First-principles data

Compound, Space group, System, Theory, Static dielectric constant κ
ordered MgSe0.25Te0.75, "P3m1, trigonal", +0.75% (0001) biaxial strain, DFT (PBE), 8.2